At the r²SCAN+SOC level, the (110) surface of Ta2MoPd (space group P4/mmm) (4.6 Å film) shows a surface energy of 2.29 J/m^2.
At the DFT-r2SCAN level, La2Co2Ge2N(010) surface (space group C2/m) (d_slab = 5.9 Å) shows a surface energy of 1.50 J/m^2.
According to SG4, CaRh2GaGe(100) surface (space group I4mm) (d_slab = 10.4 Å) (remark: doubtful: it includes the strain energy of another functional's geometry) has a surface energy of 1.67 J/m^2.
At the r²SCAN+SOC level, V3Ga2(100) surface (space group P4/mbm) (d_slab = 6.5 Å) (remark: doubtful: it includes the strain energy of another functional's geometry) shows a surface energy of 2.60 J/m^2.
According to optB88-vdW, Ca6PdBi2(10-10) surface (space group P-62m) (d_slab = 14.5 Å) (remark: doubtful: it includes the strain energy of another functional's geometry) has a surface energy of 0.62 J/m^2.
At the DFT-PBEsol level, the (110) surface of Zr5Ru4Ni (space group P4/mmm) (4.5 Å film) shows a surface energy of 1.95 J/m^2.
According to DFT-HSE06, SrCa2In2Ge(010) surface (space group Cmcm) (d_slab = 17.5 Å) (remark: doubtful: it includes the strain energy of another functional's geometry) has a surface energy of 0.43 J/m^2.
At the DFT-r2SCAN level, V4CrMn(110) surface (space group P4/mmm) (d_slab = 6.1 Å) shows a surface energy of 3.20 J/m^2.
At the DFT-r2SCAN level, SrAu2Al2(100) surface (space group I4/mmm) (d_slab = 6.5 Å) shows a surface energy of 1.05 J/m^2.
At the PET-MAD-S 1.6 (machine-learned potential) level, Ca4AuSnN2(010) surface (space group Amm2) (d_slab = 7.0 Å) shows a surface energy of 1.03 J/m^2.
According to DFT-HSE06, TeSe(001) surface (space group P212121) (d_slab = 11.0 Å) (remark: doubtful: it includes the strain energy of another functional's geometry) has a surface energy of -0.03 J/m^2.
At the DFT-HSE06 level, Ag2GeS2Te(010) surface (space group Imm2) (d_slab = 17.8 Å) shows a surface energy of 0.19 J/m^2.
According to PET-MAD-S 1.6 (machine-learned potential), Ta2Ru(001) surface (space group I4/mmm) (d_slab = 14.5 Å) has a surface energy of 4.00 J/m^2.
According to DFT-PBEsol, CoPtNi3(110) surface (space group I4mm) (d_slab = 5.5 Å) has a surface energy of 2.51 J/m^2.
According to DFT-PBEsol, La3Ti2N6(101) surface (space group I4/mmm) (d_slab = 7.7 Å) has a surface energy of 1.24 J/m^2.
According to DFT-PBEsol, CaPb2Te3(010) surface (space group Immm) (d_slab = 9.6 Å) has a surface energy of 0.30 J/m^2.